Simulation summary

According to PBE+D3(BJ), TaAs2 (tantalum arsenide) (No. 139) (keeping the WAs2 lattice) has a mean nearest-neighbour (NN) spacing of 2.697 Å and a ⟨d_NN⟩ (Ta site, 8-fold coordination) of 2.697 Å.
At the RPBE level, BaSrTi2O6 (barium strontium titanium oxide) (No. 44) shows a calculated bandgap of 2.1 eV. Measurements on Ba0.5Sr0.5TiO3 (alloy, Pm-3m) find an optical gap of 3.96 eV (film).
At the PBEsol level, YRh2Si2 (yttrium rhodium silicide) (No. 139) (pressurized to 4 GPa) shows an electronic density of states near the Fermi level (within about 0.2 eV) of 0.409 states/eV per atom.
According to rSCAN, the Ni-Al compound NiAl5 (No. 12) (+4.5% equibiaxial strain in (001), other strain components zero) has an electronic density of states near the Fermi level (within about 0.2 eV) of 0.390 states/eV per atom.